Computed values

pentatantalum trisilicide (space group #69), germanium on the silicon site (Ge_Si) (10-fold site), 1 in 12 by GGA-PBEsol -> substitution energy 0.47 eV
PbCl2-type barium dibromide, selenium on the bromine site (Se_Br) (3-fold site), 1 in 16 by r²SCAN -> substitution energy 2.62 eV
TiZrCN (space group #160), hafnium on the zirconium site (Hf_Zr), 1 in 7 by GGA-PBEsol -> substitution energy -0.22 eV
TiCrCo4 (space group F-43m), Zr substituting for Ti, 1 in 4 by PET-OMat-S (machine-learned potential) -> substitution energy -0.19 eV